Computed values

Crystal  Space group  Case  Theory  Remark  Result
bare Cu2O (111) substrate  -  surface O atom (bonded to 3 Cu, and to Al of the adsorbate; 0.4 Å below the adsorbate-free surface's top heavy atom) beside reacted AlMe3 (split into CH3Al (on O), CH3 (on O) and CH3CuO (with CuO from the slab, with no bond to the surface)), at a coverage of 0.81/nm²  PBEsol ΔSCF on r2SCAN+rVV10 geometries  its lab check passed, but had no case like this; another termination may be more stable; the surface is metastable, as it has a lower form; includes a rearrangement of the slab; other products may be lower  O 1s BE (vs. E_vac of the adsorbate-free surface, one-point calibration to experiment) 535.94 eV; O 1s binding energy shift relative to the substrate peak -0.07 eV
rutile GeO2  P4_2/mnm, #136  pair made of a F atom occupying an O lattice site and a Ga atom occupying a Ge lattice site, most favourable atomic arrangement for each defect charge  DD-r2SCAN  not checked against measurements  relaxation volume of the defect with charge 0 3.5 Å3; dE_f/dε for biaxial strain in the (001) plane, tension positive, q = 0 -74 meV/%; strain coefficient of the formation energy for uniaxial stress along [100], tension positive, charge state q = 0 -19 meV/%